Computed values

| crystal | symmetry | case | method | remark | result |
|---|---|---|---|---|---|
| RhTi$_2$ | I4/mmm | Si atom occupying a Ti lattice site, 1 in 18 | SOGGA | - | N(E) within ~0.4 eV of E$_F$ 0.643 states/eV per atom |
| ZnSn$_4$MgO$_6$ | - | two-dimensional structure | HSE06 hybrid DFT | doubtful | conduction band minimum below the vacuum level 2.34 eV |
| Mg$_3$SrBa$_4$Si$_4$ | Pm | - | MACE-MPA-0 (machine-learned potential) | - | speed of sound (shear waves, polycrystal) 2.222 km s⁻¹; θ$_D$ from the mean sound velocity 237.2 K |
| AuAgCa$_2$As$_2$(11$\bar{2}$0) surface | P$\bar{6}$m2 | 4.4 Å film | HSE06 hybrid DFT | - | ionization energy 4.28 eV |
| Sn$_2$Pd$_6$Sc(10$\bar{1}$0) surface | P$\bar{6}$2m | 6.5 Å film | SCAN+rVV10 | doubtful | N(E) within ~0.2 eV of E$_F$ 0.351 states/eV per atom |
| Ni$_4$Pt$_5$Fe$_4$(101) surface | I4/m | 3.4 Å film | r2SCAN meta-GGA | - | surface formation energy 2.14 J/m² |
| Ni$_3$V(100) surface | Pmmn | 8.1 Å film | HSE06 hybrid DFT | doubtful: it includes the strain energy of another functional's geometry | surface formation energy 2.36 J/m² |
| Cu$_5$Mo(110) surface | P4/mmm | 9.0 Å film | DFT (PBEsol) | doubtful | N(E) within ~0.2 eV of E$_F$ 0.495 states/eV per atom |
| Al$_2$NiSc | Cmcm | - | SevenNet-0 (machine-learned potential) | - | formation energy from the elements -0.67 eV/atom |
| RuSc$_6$Te$_2$ | P31m | P atom occupying a Te lattice site, 1 in 6 | DFT (PBEsol) | - | substitutional energy -0.31 eV |
| HfRhCuZn | F-43m | - | MACE-MPA-0 (machine-learned potential) | - | cell volume per atom 15.3 A^3/atom |
| NbSiC$_2$ | Pmn2$_1$ | - | PET-OMat-S (machine-learned potential) | without LO-TO splitting | highest-frequency Γ mode without LO–TO splitting 746 cm⁻¹ |
| PtRh$_4$Mg$_5$(110) surface | P4/mmm | 4.4 Å film | HSE06 hybrid DFT | doubtful: it includes the strain energy of another functional's geometry | surface formation energy 1.63 J/m² |
| BaRh2Zn | R-3m | (11-20) surface, 8.8 Å film | HSE06 hybrid DFT | doubtful: it includes the strain energy of another functional's geometry | surface formation energy 1.03 J/m² |
| CsClF2 | Pnnm | neutral F vacancy, 32-atom cell, from the pure elements | HSE06 hybrid DFT | doubtful: it includes the strain energy of another functional's geometry | defect formation energy 2.13 eV |
| Ge$_3$Si$_{13}$ | Pmm2 | neutral Li in an interstitial position, 32-atom cell | rev-vdW-DF2 | - | calculated max. energy gap near E$_F$ 0.566 eV; calculated HOMO-LUMO gap 0.000 eV |